Computed values

Crystal, Case, Theory, Remark, Result
"β-Si3N4(0001) with 6.0 OH and 6.0 NH per nm², carrying the product of O-H* + RuCpEt(CO)2 → O-Ru(C5H5)(CO)2* + C2H6", "reaction Ru(C5H5)(CO)2* + H2 → RuH(C5H5)(CO)2* + H* (with that H on an atom that held the fragment), 1.50 nm² cell", ωB97M-V//r2SCAN+rVV10, not checked against measurements; the slab has a lower form, energy barrier with respect to the adsorbed state 1.46 eV; E_TS − E(separated reactants) 1.36 eV
bare W(110), "reaction [C3H5O]* + Hf(NMe2)4 → NMe2* + [C3H5O]Hf(NMe2)3* (Hf(NMe2)4 = tetrakis(dimethylamido)hafnium) at a full inhibitor layer of acetone (bound by acetone → C3H5O* + ½ H2; 4.7 per nm²), less one molecule per cell,, 1.48 nm² cell, gas at 10 Pa", transition-state theory on r2SCAN+rVV10, "not checked against measurements; an unconfirmed saddle; the product can fall back, so it assumes a further step that takes 1 s; with estimated vibrations", "log10(r_net / s⁻¹) per site at 150 °C, competing reactions neglected -17.0; log10(r_net / s⁻¹) per site at 250 °C, competing reactions neglected -17.3; log10(r_net / s⁻¹) per site at 350 °C, competing reactions neglected -17.7"
a-SiO2 (4.1 OH/nm²), "bis(cyclopentadienyl)dihydridomolybdenum adsorbed on a full inhibitor layer of acetic acid (bound by AcOH + OH* → C2H3O2* + H2O; 3.4 per nm²), 1.45 nm² cell", ωB97M-V//r2SCAN+rVV10, not checked against measurements; one patch of a glass that a learned potential made; the slab has a lower form, ΔE_ads for the molecularly adsorbed state (negative = stable) -0.83 eV
a-HfO2 (6.7 OH/nm²), "reaction [C6H4N3]* + Hf(NMe2)4 → NMe2* + [C6H4N3]Hf(NMe2)3* (Hf(NMe2)4 = tetrakis(dimethylamido)hafnium) at a full inhibitor layer of benzotriazole (bound by benzotriazole + OH* → C6H4N3* + H2O; 4.2 per nm²), less one molecule per cell,, 1.19 nm² cell, gas at 10 Pa", transition-state theory on optB88-vdW//r2SCAN+rVV10, "not checked against measurements; from a constrained structure, not a true saddle; one patch of a glass that a learned potential made; the top is only an upper limit; the top may be a constrained point on the way into the layer; the top of the way in, as none of the reaction's own was located; with estimated vibrations", log10 of the rate constant from the adsorbed state in s⁻¹ at 250 °C -3.1
"TiN(111) capped by 1 ML O in the next-layer N positions, with one in three O bearing H", "HfCl4 adsorbed on a full inhibitor layer of 3-hexyne (bound by hexyne + H* → C6H11*; 3.1 per nm²), less one molecule per cell,, 1.62 nm² cell", transition-state theory on r2SCAN+rVV10, not checked against measurements; with estimated vibrations, "Arrhenius parameter E_a of molecular desorption at 250 °C 0.45 eV; log₁₀ of the Arrhenius prefactor for desorption of the intact molecule, in s⁻¹, at 250 °C 16.5; log10 of the molecular desorption rate constant in s⁻¹ at 150 °C 11.0; log10 of the molecular desorption rate constant in s⁻¹ at 250 °C 12.1; log10 of the molecular desorption rate constant in s⁻¹ at 350 °C 12.8"
"amorphous MoO3 with an OH density of 4.1 nm⁻², as a model of native Mo oxide", "reaction Ru(EtCp)2 → C14H17Ru* + H* (by C-H scission; Ru(EtCp)2 = bis(ethylcyclopentadienyl)ruthenium) at a full inhibitor layer of pyridine (bound by pyridine → C5H4N* + H*; 2.0 per nm²), 1.46 nm² cell", HSE06-D3(BJ)//r2SCAN+rVV10, not checked against measurements; a structure isn't fully relaxed; its electronic state is in doubt; one patch of a glass that a learned potential made, energy change of reaction from isolated reactants to adsorbed products 0.62 eV
pristine NiAl(110), "reaction Ru(dmbd)(CO)3 → Ru(dmbd)(CO)2* + CO* (Ru(dmbd)(CO)3 = tricarbonyl(2,3-dimethylbutadiene)ruthenium), 0.92 nm² cell", optB88-vdW//r2SCAN+rVV10, r2SCAN+rVV10 missed its lab check on barriers; a higher saddle may lie on the way, E_TS − E(separated reactants) -1.16 eV
bare (110) face of molybdenum, "MoO2Cl2 adsorbed on a full inhibitor layer of CF3C2H4SH (bound by CF3C2H4SH → C3H4SF3* + ½ H2; 5.9 per nm²), 1.54 nm² cell, gas at 10 Pa", transition-state theory on optB88-vdW//r2SCAN+rVV10, not checked against measurements; it binds more strongly between the inhibitors; its electronic state is in doubt; with estimated vibrations, "base-10 logarithm of the equilibrium fractional coverage of the intact adsorbate at 400 °C, without reactions -10.4"
bare (111) face of copper, "tricarbonyl(trimethylenemethane)ruthenium adsorbed on a full inhibitor layer of butanoic acid (bound by nPrCOOH → C4H7O2* + ½ H2; 6.1 per nm²), 1.48 nm² cell", transition-state theory on optB88-vdW//r2SCAN+rVV10, not checked against measurements; with estimated vibrations, log10 of the molecular desorption rate constant in s⁻¹ at 150 °C 12.5
bare Ru(0001), "reaction Ru(acac)3 → Ru(acac)2* + acac* (Ru(acac)3 = tris(acetylacetonato)ruthenium) at a full inhibitor layer of butanethiol (bound by BuSH → C4H9S* + ½ H2; 5.7 per nm²), less one molecule per cell,, 1.57 nm² cell", r2SCAN+rVV10, "not checked against measurements; a structure isn't fully relaxed; a surface atom is drawn up, over an unknown barrier; from a constrained structure, not a true saddle", "E_TS − E(separated reactants) 5.55 eV; energy barrier with respect to the adsorbed state 6.46 eV; ΔE_TS, inhibited minus uninhibited surface, each at its best site 9.55 eV"
clean (001) surface of C54-TiSi2, "reaction Hf(MeCp)2Me2 → C14H19Hf* + H* (by C-H scission; Hf(MeCp)2Me2 = dimethylbis(methylcyclopentadienyl)hafnium), 1.57 nm² cell, gas at 10 Pa", transition-state theory on r2SCAN+rVV10, this method missed its lab check on sticking probabilities; other bonds change too; the slab has a lower form, log10 of the rate constant of the reverse reaction in s⁻¹ at 250 °C 12.5
bare (111) face of platinum, "tetrakis(dimethylamido)hafnium adsorbed on a full inhibitor layer of butanal (bound by butanal → C4H7O* + ½ H2; 5.4 per nm²), less one molecule per cell,, 1.67 nm² cell", r2SCAN+rVV10, not checked against measurements; the reference layer relaxed to a lower form, ΔE_ads for the molecularly adsorbed state (negative = stable) -0.79 eV
bare Co(0001), "reaction RuCp2 → C10H9Ru* + H* (by C-H scission; RuCp2 = bis(cyclopentadienyl)ruthenium), 0.84 nm² cell, gas at 10 Pa", transition-state theory on r2SCAN+rVV10, this method missed its lab check on sticking probabilities; a higher saddle may lie on the way; with estimated vibrations, log10 of the rate constant of the reverse reaction in s⁻¹ at 250 °C 4.0; log10 of the reaction probability per surface collision at 250 °C 0.0
"amorphous WO3 slab with a surface OH density of 4.1 per nm², modeling the native oxide on tungsten", "reaction O-H* + MoCl5 → O-MoCl4* + HCl at a full inhibitor layer of acetic acid (bound by AcOH + OH* → C2H3O2* + H2O; 3.4 per nm²), less one molecule per cell,, 1.46 nm² cell", r2SCAN+rVV10, "an unconfirmed saddle; may be too low, as electrons probably enter the slab's coarsely sampled conduction band; one patch of a glass that a learned potential made", net Bader charge of the reacting H atom at the TS 0.43 e; net Bader charge of the reacting Mo atom at the TS 2.19 e; net Bader charge of the reacting Cl atom at the TS -0.34 e
hydroxylated hexagonal La2O3(0001) (10.0 OH/nm²), "reaction MoO2Cl2 → MoO2Cl* + Cl* at a full inhibitor layer of aniline (bound by aniline + OH* → C6H6N* + H2O; 3.3 per nm²), 1.20 nm² cell", rev-vdW-DF2//r2SCAN+rVV10, "not checked against measurements; from a constrained structure, not a true saddle; the constraint may raise the top; the slab has a lower form; the surface has many forms, and lower ones may exist", "E_TS − E(separated reactants) 0.32 eV; energy barrier with respect to the adsorbed state 0.96 eV; ΔE_TS, inhibited minus uninhibited surface, each at its best site 2.98 eV"
amorphous TiO2 with 4.1 OH per nm², "reaction Ru(acac)2(CO)2 → Ru(acac)(CO)2* + acac* (Ru(acac)2(CO)2 = bis(acetylacetonato)dicarbonylruthenium), 1.46 nm² cell, gas at 10 Pa", transition-state theory on optB88-vdW//r2SCAN+rVV10, "r2SCAN+rVV10 missed its lab check on sticking probabilities; a lower, reacted state exists; one patch of a glass that a learned potential made; the saddle may be that of another motion", "Arrhenius activation energy E_a with the adsorbed state as initial state, T = 250 °C 0.62 eV; log10 of the rate constant from the adsorbed state in s⁻¹ at 250 °C 7.2; log10 of the rate constant of the reverse reaction in s⁻¹ at 250 °C 10.9; log10 of the site-normalized forward reaction rate in s⁻¹ at 250 °C, treating the reaction as irreversible 3.7"